Computed values

HSEsol gives chalcopyrite zinc silicon arsenide an atomic volume of 21.1 A^3/atom.
In experiments on Na3Sb (P63/mmc), the band gap is 1.1 eV (hexagonal, Na3As type, n-type). DFT-HSE06 gives Na3As-type sodium antimonide a calculated electronic band gap of 1.00 eV.